When barium cadmium tantalate (P3̄m1) is calculated with r2SCAN meta-GGA (remark: without LO-TO splitting), the ω_max(Γ) is 829 cm⁻¹.

We ran r2SCAN with spin–orbit coupling on Zn5Se4S (P3m1) and found that its undoped Seebeck coefficient α at 900 K (scattering rate ∝ DOS) is -1006 μV/K.

When NiSi(BO₃)₂ (R3̄) is calculated with r2SCAN+U, the constant-volume specific heat (Cv, 298 K) is 0.680 J g⁻¹ K⁻¹.

When marcasite-type RuP2 (Pnnm) is calculated with r2SCAN with spin–orbit coupling (remark: The undoped crystal's own electrons and holes change the coefficient by 10 μV/K or more up to 10¹⁸ per cm³ at 600 K and up to 10¹⁹ at 900 K, and the second set's often at heavier doping and lower temperature too. Those values hang on the gap, and on giving electrons and holes the same relaxation time. r2SCAN usually makes a gap too narrow. HSE06 gives these bands a gap of 1.05 eV), the Seebeck coefficient S_c of the undoped material at 300 K is 422 μV/K, the Seebeck coefficient S_c of the undoped material at 600 K is 158 μV/K and the Seebeck coefficient S_c of the undoped material at 900 K is 29 μV/K.

When conduction electrons in M-type lutetium tantalate (C2/c) is calculated with HSE06 with spin–orbit coupling, the 900 K Seebeck coefficient when doped to 1e+18 carriers per cubic centimeter is -785 μV/K, the 900 K Seebeck coefficient when doped to 1e+19 carriers per cubic centimeter is -587 μV/K, the 900 K Seebeck coefficient when doped to 1e+20 carriers per cubic centimeter is -389 μV/K and the 900 K Seebeck coefficient when doped to 1e+21 carriers per cubic centimeter is -197 μV/K.

When Sr2Al2GeO7 (P21) (at 300 K) is calculated with r2SCAN meta-GGA, the phonon frequency at which cumulative κ_lat reaches 50% of the total is 51 cm⁻¹ and the phonon frequency at which cumulative κ_lat reaches 90% of the total is 177 cm⁻¹.

When Ba₂AgO₂F (R3̄m) is calculated with r2SCAN meta-GGA, the constant-volume specific heat (Cv, 298 K) is 0.312 J g⁻¹ K⁻¹.

When NH₄AgWS₄ (I4̄) is calculated with r2SCAN meta-GGA, the powder d_eff is 16.1 pm/V, the largest second-harmonic generation d coefficient for all-parallel polarisations is 22.0 pm/V and the Miller's delta is 0.246 pm/V.

When MgAgAs-type ScAuSn is calculated with r2SCAN meta-GGA, the √⟨u²⟩ per Cartesian component for Sc at 0 K is 0.045 Å, the √⟨u²⟩ per Cartesian component for Au at 0 K is 0.032 Å and the √⟨u²⟩ per Cartesian component for Sn at 0 K is 0.035 Å.

When BiMoO₄F (C2/m) is calculated with r2SCAN meta-GGA, the electron Fröhlich coupling constant is 6.80, the hole Fröhlich coupling constant is 4.62, the E_b (hole polaron) is 225 meV, the m_pol (holes) is 4.6 mₑ and the mean LO phonon frequency ω_LO is 46 meV.

We ran HSE06 with spin–orbit coupling on p-type conduction in Y₂SeS₂ (Immm) and found that its 300 K Seebeck coefficient when doped to 1e+18 carriers per cubic centimeter is 553 μV/K, its 300 K Seebeck coefficient when doped to 1e+19 carriers per cubic centimeter is 356 μV/K, its 300 K Seebeck coefficient when doped to 1e+20 carriers per cubic centimeter is 173 μV/K and its 300 K Seebeck coefficient when doped to 1e+21 carriers per cubic centimeter is 59 μV/K.

We ran r2SCAN+rVV10 on Lu₂CAt₂ (P3̄m1) (at 600 K) and found that its a-axis κ_ph within one 100 nm crystallite is 1.9 W/m-K, its single-grain lattice thermal conductivity κ_l (b axis, 100 nm grain) is 1.9 W/m-K and its lattice contribution to the thermal conductivity along c within one grain of size 100 nm is 0.25 W/m-K.

When SrNi(SO₄)₂ (R3̄) (at 300 K) is calculated with r2SCAN+U, the a-axis κ_ph within one 100 nm crystallite is 2.4 W/m-K, the single-grain lattice thermal conductivity κ_l (b axis, 100 nm grain) is 2.4 W/m-K and the lattice contribution to the thermal conductivity along c within one grain of size 100 nm is 1.5 W/m-K.

We ran r2SCAN meta-GGA on Ba₂PrRuO₆ (C2/m) (at 300 K) and found that its phonon frequency at which cumulative κ_lat reaches 50% of the total is 90 cm⁻¹ and its phonon frequency at which cumulative κ_lat reaches 90% of the total is 332 cm⁻¹.

We ran r2SCAN meta-GGA on RhSi2O(PO4)3 (P321) (remark: signs depend on the cell's orientation) and found that its nonlinear optical coefficient d11 is -0.07 pm/V.

We ran r2SCAN meta-GGA on Ni₃Pt (I4/mmm) and found that its average linear thermal expansivity at T = 300 K is 11.2 ppm/K, its mean CLTE, 300 K to 1000 K is 11.9 ppm/K, its full-QHA average linear expansion coefficient α at 300 K is 12.0 ppm/K, its electronic component α_e of the coefficient of thermal expansion is 0.1 ppm/K, its Grüneisen parameter γ at 300 K is 2.18 and its isochoric temperature derivative of pressure at 300 K is 7.3 MPa/K.

When chalcopyrite In₀.₅Al₀.₅As (I4̄2d) is calculated with r2SCAN+rVV10 and r2SCAN, the electron Fröhlich coupling constant is 0.126, the polaron binding energy for electrons is 4.2 meV, the electron effective mass including polaronic renormalisation is 0.087 mₑ, the hole Fröhlich coupling constant is 0.302, the E_b (hole polaron) is 10 meV and the mean LO phonon frequency ω_LO is 33 meV.

When LaSnSbO₆ (P312) is calculated with r2SCAN meta-GGA, the E above hull is 0.0 meV atom⁻¹, the cohesive energy E_c is 5.33 eV atom⁻¹, the ρ is 6.13 g/cc and the DFT+SOC formation energy is -2.345 eV atom⁻¹.

We ran r2SCAN with spin–orbit coupling on p-type conduction in potassium orthonitrate (Pnma) (remark: The holes are so heavy that they may hop rather than move in bands, which the calculation assumes) and found that its 300 K Seebeck coefficient when doped to 1e+18 carriers per cubic centimeter is 833 μV/K, its 300 K Seebeck coefficient when doped to 1e+19 carriers per cubic centimeter is 634 μV/K, its 300 K Seebeck coefficient when doped to 1e+20 carriers per cubic centimeter is 436 μV/K and its 300 K Seebeck coefficient when doped to 1e+21 carriers per cubic centimeter is 235 μV/K.

We ran r2SCAN and r2SCAN+rVV10 on SnP2Se3S3 (R3) (remark: signs depend on the cell's orientation) and found that its linear electrooptic coefficient r33 (ionic term) is -0.17 pm/V, its linear electrooptic coefficient r22 (ionic term) is 0.02 pm/V, its linear electrooptic coefficient r11 (ionic term) is 0.39 pm/V, its linear electrooptic coefficient r13 (ionic term) is 0.58 pm/V, its linear electrooptic coefficient r51 (ionic term) is 0.48 pm/V and its linear electrooptic coefficient r41 (ionic term) is 0.12 pm/V.

When K2AuSb (Cmcm) is calculated with r2SCAN+rVV10, the mean K on-site force constant is 26 N/m, the mean Au on-site force constant is 73 N/m and the mean Sb on-site force constant is 100 N/m.

We ran r2SCAN+U on MgMnO(PO₄) (Cc) and found that its √⟨u²⟩ per Cartesian component for Mg at 298 K is 0.095 Å, its √⟨u²⟩ per Cartesian component for Mn at 298 K is 0.068 Å, its √⟨u²⟩ per Cartesian component for P at 298 K is 0.068 Å and its √⟨u²⟩ per Cartesian component for O at 298 K is 0.091 Å.

We ran r2SCAN meta-GGA on sternbergite (AgFe₂S₃) (Cmce) (at 300 K) and found that its phonon frequency at which cumulative κ_lat reaches 50% of the total is 25 cm⁻¹ and its phonon frequency at which cumulative κ_lat reaches 90% of the total is 105 cm⁻¹.

When YRh₂Ge₂ (I4/mmm) is calculated with r2SCAN meta-GGA, the √⟨u²⟩ per Cartesian component for Y at 298 K is 0.084 Å, the √⟨u²⟩ per Cartesian component for Rh at 298 K is 0.069 Å and the √⟨u²⟩ per Cartesian component for Ge at 298 K is 0.071 Å.

We ran r2SCAN+U and HSE06 on Mg₂MnO₂(BO₃) (Pbam) and found that its maximum polar LO phonon wavenumber is 1371 cm⁻¹.

We ran r2SCAN and r2SCAN+rVV10 on Mg₃TeSe₂ (Cc) and found that its maximum polar LO phonon wavenumber is 329 cm⁻¹.

When Hg3BeS4 (I-42m) is calculated with r2SCAN meta-GGA, the √⟨u²⟩ per Cartesian component for Hg at 298 K is 0.166 Å, the √⟨u²⟩ per Cartesian component for Be at 298 K is 0.109 Å and the √⟨u²⟩ per Cartesian component for S at 298 K is 0.113 Å.

We ran r2SCAN meta-GGA on Ge7Si9 (Pm) and found that its maximum polar LO phonon wavenumber is 492 cm⁻¹.

When BiCoSeO₆ (P3̄1c) is calculated with r2SCAN+U, the high-frequency edge of the phonon DOS is 730 cm⁻¹, the centroid of the phonon DOS is 400 cm⁻¹, the Debye characteristic temperature from the first moment of the phonon spectrum is 768 K, the largest phonon band gap is 57 cm⁻¹, the ZPVE is 74.5 meV atom⁻¹ and the constant-volume specific heat (Cv, 298 K) is 0.364 J g⁻¹ K⁻¹.

When NbWO5 (C2/c) is calculated with r2SCAN+U and HSE06 (remark: has imaginary modes), the ε_∞ is 6.03, the refractive index n is 2.46, the birefringence Δn is 0.366, the reflectivity below the band gap is 0.177, the electronic polarizability is 12.8 Å³ per formula unit and the maximum polar LO phonon wavenumber is 989 cm⁻¹.

We ran r2SCAN+U on MgNiSi₂O₆ (C2/c) (at 300 K) and found that its median v_g of heat-carrying phonons along the direction of lowest κ is 2.7 km s⁻¹ and its median lifetime of the phonons responsible for heat conduction along the hardest heat-flow direction is 7.8 ps.

When α-Mg2V2O7 (P21/c) is calculated with r2SCAN meta-GGA, the electron Fröhlich coupling constant is 8.59 and the mean LO phonon frequency ω_LO is 78 meV.